Calculations on W(NtBu)2(NMe2)2 adsorbed on hydroxylated α-Al2O3(0001), with 15.3 bridging OH per nm² (adsorbed as the whole molecule, 0.73 per square nanometre) with r2SCAN+rVV10 yield a d_min(H_ads···H_surf), nonbonded of 2.08 angstrom. With r2SCAN+rVV10, we obtain for SiH2(NEt2)2 adsorbed on Si(111), with one H on each top Si atom (adsorbed as the whole molecule, 0.65 per square nanometre) a d_min(H_ads···H_surf), nonbonded of 2.28 angstrom. With r2SCAN+rVV10, we obtain for SiH3(NiPr2) adsorbed on TiN(111), with a full layer of NH in the places of the next N (coverage 1.08 per nm², intact) (remark: an idealized termination) a d_min(H_ads···H_surf), nonbonded of 2.08 angstrom. With r2SCAN+rVV10, we obtain for Hf(OtBu)4 adsorbed on 4H-SiC(0001), with one OH on each top Si atom (adsorbed as the whole molecule, 0.56 per square nanometre) (remark: an idealized termination) a d_min(H_ads···H_surf), nonbonded of 2.15 angstrom. With r2SCAN+rVV10, we obtain for RuCp2 adsorbed on diamond(100)-(2×1), with one H on each dimer atom (coverage 0.99 per nm², intact) a d_min(H_ads···H_surf), nonbonded of 2.25 angstrom. Calculations on phenol adsorbed on Si0.5Ge0.5(100)-(2×1), with one H on each dimer atom (coverage 0.82 per nm², intact) with r2SCAN+rVV10 (remark: one random arrangement of the alloy) yield a d_min(H_ads···H_surf), nonbonded of 1.96 angstrom. With r2SCAN+rVV10, we obtain for atomic H adsorbed on α-cristobalite SiO2(101) with 4.9 OCH3 per nm² (coverage 0.61 per nm²) (remark: at best metastable, as a reacted form is lower in r2SCAN+rVV10) a d_min(H_ads···H_surf), nonbonded of 2.32 angstrom. With r2SCAN+rVV10, we obtain for HCl adsorbed on GaN(0001), with H on three in four of the top Ga atoms (adsorbed as the whole molecule, 0.95 per square nanometre) (remark: the slab has an unscreened polarization field; at best metastable, as a reacted form is lower in r2SCAN+rVV10) a d_min(H_ads···H_surf), nonbonded of 1.80 angstrom and a largest Cl-H bond length change upon adsorption of 0.012 angstrom. Calculations on atomic H adsorbed on AlN(10-10), with one F on each top Al and one H on each top N (1.08 adsorbates per nm²) with r2SCAN+rVV10 yield a d_min(H_ads···H_surf), nonbonded of 2.37 angstrom. Calculations on SiH(NMe2)3 adsorbed on θ-TaN(0001), with a full layer of NH in the places of the next N (coverage 1.12 per nm², intact) with r2SCAN+rVV10 (remark: an idealized termination) yield a d_min(H_ads···H_surf), nonbonded of 2.01 angstrom and a largest Si-N bond length change upon adsorption of 0.010 angstrom. With r2SCAN+rVV10, we obtain for HF on Ge(110) whose top Ge atoms each carry one H (adsorbed as the whole molecule, 0.74 per square nanometre) a d_min(H_ads···H_surf), nonbonded of 1.68 angstrom and a largest F-H bond length change upon adsorption of 0.010 angstrom.